First-principles data

| compound | case | method | remark | result |
|---|---|---|---|---|
| a-InGaZnO4 obtained at a quenching rate of 270 K ps⁻¹ | Ga atom (bonded to 5 O; 3.75 Å from the defect) at an O vacancy (charge +2; the missing O was bonded to 1 In, 1 Ga and 2 Zn; nearest metals In at 2.4 Å, Zn at 2.4 Å, Ga at 2.6 Å, Zn at 3.0 Å and Zn at 3.2 Å) | DFT-r2SCAN | such values missed their lab check; a learned potential made the glass; the sign means little, as η is near 1 | quadrupole coupling C_Q of ⁷¹Ga 11.9 MHz; field-gradient asymmetry η 0.96 |
| α-cristobalite SiO2(101) surface with a single-silanol density of 4.9 nm⁻² | reaction O-H* + MoOCl4 → O-MoOCl3* + HCl (first ligand exchange), 1.63 nm² simulation cell | ωB97M-V//r2SCAN+rVV10 | r2SCAN+rVV10 missed its lab check on barriers | activation barrier (from the adsorbed state) 0.75 eV; transition-state energy (relative to the separated reactants) -0.22 eV; reverse barrier (from the adsorbed products) 0.58 eV; overall barrier (largest rise from any state to a later one, desorption included) 0.80 eV |